Simulation summary

When orthorhombic GeSi<sub>7</sub> in Amm2, #38 is calculated with r²SCAN, the transverse speed of sound in a polycrystal is 4.983 km/s and the elastic Debye temperature is 600.0 K.
We ran HISS on monoclinic W<sub>7</sub>Cu in C2/m, #12 and found that its calculated band gap is 0.00 eV.
When Ca2MgBiAs in Cmc21 is calculated with PBEsol, the calculated smallest direct gap is 0.722 eV.
We ran MACE-MPA-0+D3(BJ) (machine-learned potential) on tetragonal ZrNI in P4/nmm, #129 and found that its volume is 22.3 Å³/atom.
When trigonal MgZnSe<sub>2</sub> in P3m1, #156 (uniaxial [0001] strain of -3%) is calculated with HSE06, the calculated band gap is 2.66 eV.
We ran HSE06 on trigonal TiMo<sub>3</sub>N<sub>4</sub> in P-3m1, #164 and found that its calculated band gap is 0.00 eV.
We ran LDA on rhombohedral Pb<sub>3</sub>Si<sub>4</sub>Ge<sub>7</sub> in R3m, #160 and found that its energy of formation is 0.18 eV/atom.
When Ca4ScGa5O13 in I-4 is calculated with PBEsol, the long-wavelength refractive index (mean over directions) is 1.800 and the birefringence (extraordinary less ordinary index) is 0.013.
When tetragonal ScAlN<sub>2</sub> in P4/mmm, #123 is calculated with r²SCAN (remark: without LO-TO splitting), the top optical phonon is 654 cm-1.
We ran GFN1-xTB (tight binding) on orthorhombic Ga<sub>4</sub>AlP<sub>4</sub>Sb in Imm2, #44 and found that its lowest optical phonon at the zone centre (negative if imaginary) is 38.78 cm⁻¹.
When trigonal TiSn<sub>3</sub>S<sub>6</sub>Te<sub>2</sub> in P3m1, #156 (uniaxial [11-20] strain of -4.5%) is calculated with rVV10, the lowest optical phonon at the zone centre (negative if imaginary) is 12.27 cm⁻¹.
We ran PET-MAD-S 1.6 (machine-learned potential) on trigonal Ga<sub>6</sub>PSb<sub>5</sub> in P3m1, #156 (remark: metallic, and in good metals electrons carry most of the heat; the lattice part leaves out scattering by electrons, so may be too high) and found that its lowest optical phonon at the zone centre (negative if imaginary) is 31.30 cm⁻¹, its mean lattice thermal conductivity at 300 K is 17.82 W/(m K), its lattice thermal conductivity across the c axis at 300 K is 19.95 W/(m K), its lattice thermal conductivity along the c axis at 300 K is 13.57 W/(m K) and its mean lattice thermal conductivity at 300 K with a single isotope of each element is 18.14 W/(m K).